Simulation summary

pristine rhodium (111) substrate, As atom (bonded to 3 H, and to Rh of the surface) of intact adsorbed AsH3, coverage 1.01 per nm² / r2SCAN+rVV10 (remark: at best metastable, as a reacted form is lower) / length of the As–H bond: 1.51 Å / d(As–Rh_surf): 2.34 Å / height along the surface normal, measured from the adsorbate-free slab's topmost heavy atom: 2.4 Å
bare Mo(110), As atom (bonded to 3 H, and to Mo of the surface) of intact adsorbed AsH3, coverage 0.89 per nm² / r2SCAN+rVV10 (remark: at best metastable, as a reacted form is lower) / length of the As–H bond: 1.51 Å / d(As–Mo_surf): 2.59 Å / height along the surface normal, measured from the adsorbate-free slab's topmost heavy atom: 2.6 Å
bare GaAs(110) surface, surface As atom (bonded to H and 3 Ga; 0.4 Å below the adsorbate-free surface's top heavy atom) beside reacted HBr (split into Br (on Ga) and H (on As)), coverage 0.74 per nm² / r2SCAN+rVV10 (remark: other products may be lower) / length of the As–H bond: 1.51 Å / min. As-Ga bond distance: 2.45 Å / As-Ga bond length (max): 2.50 Å